DFT-LDA predicts that orthorhombic O3S3Y4 (Pnc2) has a m_e* of 0.91 m0.
DFT (PBE) predicts that rhombohedral Ge2N4Sn (R3m) has a m_e* of 0.12 m0.